Computed values

## lithium cadmium iodide Li2CdI4 in No. 82
r2SCAN+rVV10 shifted to the HSE06 gap results
refractive index at 589 nm (across c): 2.00
refractive index at 589 nm (along c): 2.01